First-principles data

compound; space group; system; theory; remark; result
Pd2Pb intermetallic; P63/mmc; (0001) biaxial strain, ε = +2%; PBEsol; doubtful: the average over energy may be far from the value at the Fermi level itself, and can even change the other way; density of states within about 0.2 eV of the Fermi energy 0.497 states/eV per atom
neptunium nickel silicide (NpNi2Si2); I4/mmm; (110) biaxial strain, ε = +0.75%; PBEsol; -; magnetic moment 0.00 μB per atom
Y4AlBi5 intermetallic; I4/m; -; BEEF-vdW; doubtful: it includes the strain energy of another functional's geometry; enthalpy of formation -0.53 eV/atom
Au3Li7; C2/m; -; r2SCAN; -; Li-site bond length averaged over the 12 nearest neighbours 2.800 Å
RuCu2Al3 intermetallic; P-3m1; -; r²SCAN+rVV10; -; enthalpy of formation -0.43 eV/atom
Ti3GaC; Pm-3m; -; PBEsol+DMFT; -; "largest long-lived d-shell local moment in the paramagnetic state 0.127 μB; largest instantaneous d-shell moment m_inst 1.598 μB; quasiparticle mass renormalisation 1.204"
Ti2NbSe3Te3; P3m1; using the Hf2NbSe3Te3 cell parameters; r²SCAN+rVV10; -; density of states within about 0.2 eV of the Fermi energy 0.596 states/eV per atom
indium gold cobalt antimonide (In3Au2Co2Sb3); P3m1; -; LDA; doubtful: it includes the strain energy of another functional's geometry; enthalpy of formation -0.09 eV/atom
HfNi8 intermetallic; I4/mmm; -; PBEsol; -; mean atomic volume 11.3 Å³ per atom
yttrium manganese iron germanide (YMnFeGe2); I-4m2; (001) biaxial strain, ε = -0.75%; PBEsol+DMFT; -; "largest long-lived d-shell local moment in the paramagnetic state 2.400 μB; largest instantaneous d-shell moment m_inst 2.856 μB"
BSe; R-3m; at 1 GPa; HSE06+D3; -; conduction-band effective mass 0.33 mₑ
V5CrRu4 intermetallic; P4/mmm; -; MACE-MPA-0 (machine-learned potential); -; bulk modulus 237 GPa
PtCu intermetallic; C2; (100) biaxial strain, ε = -1.2%; EAM (force field); -; "strain energy E_s 3.627 meV/atom; mean in-plane stress (negative in compression) -3.860 GPa"
UGa2 intermetallic; P6/mmm; -; PET-OMat-S (machine-learned potential); doubtful: the cell's symmetry or starting geometry may have kept it from a lower structure; minimum optical phonon frequency ω_min at the Γ point (imaginary modes negative) 111.1 cm^-1
Nb7Ru intermetallic; I4/mmm; -; PET-OMat-S (machine-learned potential); -; "single-crystal elastic constant C44 26.97 GPa; Poisson's ratio (Voigt–Reuss–Hill average) 0.404; isotropic aggregate V_P 5.220 km s⁻¹; shear sound speed (polycrystalline) 2.098 km s⁻¹; elastic Debye temperature θ_D 271.7 K"
AuGe4; Ccce; -; HSE06; -; density of states within about 0.2 eV of the Fermi energy 0.329 states/eV per atom
CoPdCu intermetallic; Imm2; -; EAM (force field); -; mean atomic volume 12.7 Å³ per atom
ordered Zn0.5Cd0.5O2; P21/c; -; PBEsol; -; bulk modulus 138 GPa
SrHOCl; P63mc; -; HSE06; -; calculated VBM–CBM gap 6.55 eV
Hf4SnS3Se7; P3m1; uniaxial strain ε = -1.6% along [1-100]; rev-vdW-DF2; doubtful: the gap is so narrow that the bands may be crossed or inverted; calculated VBM–CBM gap 0.03 eV
K2CaH4; I4/mmm; -; LDA; doubtful; direction-averaged hole mass m_h (harmonic mean) 2.117 mₑ
CrTiTaC3; Imm2; -; SevenNet-0 (machine-learned potential); -; bulk modulus 269 GPa
niobium indium nitride (Nb3InN); Cmcm; -; HSEsol; -; mean atomic volume 15.5 Å³ per atom
Li2TeCl6; P-31m; uniaxial strain ε = +1.5% along [1-100]; HSE06+D3; -; "calculated minimum direct energy gap 3.552 eV; strain energy E_s 0.528 meV/atom; σ_uniaxial (tensile > 0) 0.521 GPa"